DFT results

r2SCAN+rVV10 predicts that a slab model of the orthorhombic Pca21 HfO2 (011) surface (free-standing, 8 cation layers) (polar c axis, coverage of 1 HF per 37 Å² on each face) (remark: not checked against measurements; it may have no barrier to the lower form; sensitive to the arrangement of H; only metastable) has a vacuum level at the polarization's positive face minus that at its negative face of -2.26 eV.

r2SCAN on r2SCAN+rVV10 geometries gives a slab model of the orthorhombic Pca21 ZrO2 (011) surface (free-standing, 8 cation layers) (polarization along c, 2 F⁻ adsorbed on the positive surface and 2 O replaced by F on the negative surface per 38 Å² cell) (remark: not checked against measurements; it may have no barrier to the lower form; only metastable) a vacuum level at the polarization's positive face minus that at its negative face of 0.30 eV.

r2SCAN on r2SCAN+rVV10 geometries gives a slab model of the orthorhombic Pca21 Hf0.5Zr0.5O2 (001) surface (free-standing, 6 cation layers) (3 H2O adsorbed per side and 1 H⁺ moved to the negative side from the positive side for every 26 Å², alternately stacked Hf and Zr planes, polar direction parallel to c) (remark: not checked against measurements; some molecules are loosely bound and turn easily; sensitive to the arrangement of H) a vacuum level at the polarization's positive face minus that at its negative face of 0.93 eV.